Crystal & Symmetry & Case & Theory & Remark & Result \\
\hline
Au4Ag3 & Immm & - & PBEsol & - & average DOS within approximately ±0.2 eV of the Fermi level 0.243 states/eV per atom; modulus of rigidity (Hill average) 33.12 GPa; VRH Young's modulus 92.59 GPa; Poisson's ratio from the Hill-averaged bulk and shear moduli 0.398; polycrystalline P-wave velocity 3.527 km/s; aggregate shear-wave velocity VS 1.453 km/s \\
IrAg2Zn8 & Immm & (001)-oriented surface, film thickness 5.7 Å & PBEsol & - & surface energy γ 1.09 J/m^2 \\
TaRhGe & Pnma & (010)-oriented surface, film thickness 5.7 Å & TASK & - & E_vac − EF 4.27 eV \\
Ru3CuAl4 & Pmmm & neutral Ru monovacancy (V_Ru) (14-fold site), 32-atom supercell, elemental reference states & PBEsol & - & ΔEf 1.82 eV \\
AgCu3In & P-1 & neutral Cu monovacancy (V_Cu) (site 1 of 4), 30-atom supercell, elemental reference states & r2SCAN+SOC & doubtful: it includes the strain energy of another functional's geometry & ΔEf 0.70 eV \\
ordered GaAs0.4Sb0.6 & Cm & neutral As monovacancy (V_As) (site 2 of 2), 30-atom supercell, elemental reference states & PET-OMat-S (machine-learned potential) & - & ΔEf 2.75 eV \\
SrLaAuGe & F-43m & Sb atom occupying a Ge lattice site (Sb_Ge), 1-in-8 replacement & r2SCAN & - & unit cell dimension a 7.614 Å; average distance from the dopant site to its 8 nearest neighbors 3.371 Å; relative variation of the volume per atom 1.199 % \\
triclinic CuWO4 & P-1 & Ru atom occupying a Cu lattice site (Ru_Cu), 1-in-4 replacement & HSE06 & not the ground state; doubtful: the cell isn't fully relaxed & ΔE_sub 0.79 eV \\
MgNi2Sb & Fm-3m & (110) surface, 8.6 Å film & PBEsol+DMFT & - & largest local d moment surviving at long times in the paramagnet 0.074 Bohr magnetons; largest unscreened (instantaneous) d-shell local moment 0.899 Bohr magnetons; mass enhancement m*/m 1.284 \\
Rh2ZnSn4 & R-3m & neutral Sn interstitial (Sn_i), 28-atom supercell, elemental reference states & PBEsol & - & ΔEf 0.69 eV \\
ordered CdSe0.25Te0.75 & Amm2 & - & PBE0@PBE & - & computed bandgap energy 1.80 eV \\
TiPtS3Te & P3m1 & - & HSE06+D3(BJ) & doubtful: it includes the strain energy of another functional's geometry & E_f -0.90 eV atom⁻¹ \\